Computed values

compound & symmetry & theory & result \\
\hline
monoclinic TbDyI$_6$ & No. 5 & r²SCAN+rVV10 & in-plane conduction-band effective mass 0.73 m0; density of states effective mass for electrons 1.0 m0; CB effective density of states at room temperature 2.6e+19 cm^-3; ΔE to next CB 0.21 eV; valence-band hole effective mass 1.3 m0; hole mass m$_h$ along the layers 2.4 m0 \\
orthorhombic Ni$_5$AlAs$_2$ & No. 71 & DFT (r2SCAN) & minimum Ni–As interatomic distance 2.31 Å; minimum Ni–Al interatomic distance 2.50 Å \\
AgSb2Se4 & C2/m & r²SCAN+rVV10 & stiffness matrix element C$_{46}$ -0.8 GPa \\
tetragonal MgZr$_3$ & No. 123 & DFT (r2SCAN) & number of electrons in occupied 4d states per Zr atom 3.2; centroid of the occupied Zr 4d PDOS (E$_F$ = 0) -1.40 eV \\
monoclinic HfGeSe$_6$ & No. 12 & r²SCAN+rVV10 & computed minimum vertical gap between the valence and conduction bands 0.34 eV; computed electronic band gap E$_g$ with SOC included 0.33 eV \\
monoclinic SrCrSeO$_6$ & No. 5 & DFT (r2SCAN) & stiffness matrix element C$_{46}$ -25.4 GPa \\
monoclinic ordered Sr$_{0.25}$Ca$_{0.75}$MgSi$_2$O$_6$ & No. 3 & r²SCAN shifted to the HSE06 gap & photon energy at which the direct absorption coefficient reaches 1 μm⁻¹ 7.11 eV; computed offset of the absorption onset above the band gap 0.15 eV; photon energy at which the direct absorption coefficient reaches 10 μm⁻¹ 8.30 eV; absorption coefficient at 589 nm from direct transitions 0.00 per μm; theoretical maximum power conversion efficiency of a 0.5 μm thick solar cell from direct absorption 0.0 % \\
monoclinic In$_7$Sn$_2$Bi$_3$ & No. 10 & r²SCAN+rVV10 & reflectance (λ = 450 nm) 83 %; reflectance (λ = 550 nm) 82 %; reflectance (λ = 633 nm) 82 %; reflectance (λ = 650 nm) 82 % \\